DFT results

Ta4Ag7Al29 in P4/mmm / r2SCAN / magnetization M 0.00 μB/atom
BaPb in Cmcm, #63 / r2SCAN / compression modulus 27 GPa
silver indium telluride(110) in I-42d, #122 / r2SCAN+rVV10 / surface energy σ 0.39 J m⁻²
monoclinic silicon arsenide, wavelength: 580, thickness: 500, diameter: 5, bias: 0, gap: HSE06, bands: semilocal, shift: -0.3 / HSE06, with r2SCAN's spin-orbit correction and a shift set by hand (remark: with an input set by hand) / calculated absorber energy bandgap (Eg) in the photodiode 1.22 eV
Li₂GeTeO₆ in R3, #146, temperature: 300, grain: 20 / Boltzmann equation in PET-MAD, on a structure that the potential relaxed and DFT didn't / proportion of lattice thermal conductivity due to interband phonon tunnelling at room temperature (Boltzmann transport, machine-learned interatomic potential) 2.80 % / relative contribution of four-phonon processes to the scattering of heat-carrying modes at room temperature, from the Boltzmann transport equation with a machine-learned potential 7.1 % / MLIP-BTE mean free path Λ50 at 50% thermal conductivity accumulation at room temperature 34.0 nm / phonon thermal conductivity along a at room temperature from the BTE with MLIP force constants 12.53 W m⁻¹ K⁻¹ / lattice thermal conductivity κb at room temperature from BTE calculations with an ML potential 12.53 W m⁻¹ K⁻¹ / lattice thermal conductivity along the c axis at room temperature (BTE, MLIP) 15.27 W m⁻¹ K⁻¹
trirutile-type magnesium bismuthate / r2SCAN / r2SCAN-BTE phonon thermal conductivity at room temperature, maximised over all directions 13.79 W m⁻¹ K⁻¹
Tb₂ScSe₃ in P-3m1, #164 / anisotropic Eliashberg theory in r2SCAN / Tc within anisotropic Migdal-Eliashberg theory at the r2SCAN level 6.8 K
cobalt oxyhydroxide in Pnma, #62 / r2SCAN+rVV10 / calculated electronic band gap 1.70 eV